First-principles data

## Ba3Sn2O7 [I4/mmm], interstitial O
r2SCAN with HSE06 band edges results
remark: further charges may be stable
zero-phonon line (ZPL) for electron capture at q = +1: 2.55 eV
Franck–Condon shift for electron capture at charge +1: 0.90 eV
average phonon energy for electron capture in charge state +1: 94 meV
lower bound on the electron–phonon coupling strength (Huang–Rhys S) for electron capture at defect charge +1: 9.6
classical barrier for electron capture by multiphonon emission at a center of charge +1: 0.76 eV
E_em (radiative e⁻ capture, initial charge +1): 1.65 eV

## BaIn2Se4 [Fddd], point defect N_{Se}, site multiplicity 32, Wyckoff letter h, frac. coords 0.0 0.09 0.25
r2SCAN+rVV10 with HSE06 band edges results
zero-phonon line (ZPL) for electron capture at q = 0: 1.81 eV
Franck–Condon shift for electron capture at charge 0: 0.71 eV
average phonon energy for electron capture in charge state 0: 19 meV
lower bound on the electron–phonon coupling strength (Huang–Rhys S) for electron capture at defect charge 0: 37.0
classical barrier for electron capture by multiphonon emission at a center of charge 0: 0.42 eV
E_em (radiative e⁻ capture, initial charge 0): 1.10 eV